crystal  symmetry  case  lab value  functional  vacuum work function [eV]
(101)-oriented Sn$_{4}$As$_{3}$Se surface  I4/mmm, #139  -  -  r2SCAN  4.48
(111)-oriented NbO-type WN surface  -  -  WN (phase not stated): work function 5 eV (capacitor top electrode material)  r2SCAN  5.13
alpha-MoSi2  I4/mmm  (110) surface  MoSi2 (I4/mmm): work function 4.73 eV  r2SCAN  4.09
(10-10)-oriented InSc$_{2}$P surface  P6$_{3}$/mmc, #194  -  -  r2SCAN  3.53
(111)-oriented TiC$_{2}$ surface  C2/c, #15  -  -  r2SCAN  4.16
Tm5S7  C2/m  (20-3) surface  -  r2SCAN+rVV10  3.90
(01-18)-oriented Nd$_{3}$CaTe$_{4}$ surface  R-3m, #166  -  -  r2SCAN  2.72
(111)-oriented Al$_{2}$MgSc surface  P4/mmm, #123  -  -  r2SCAN  3.93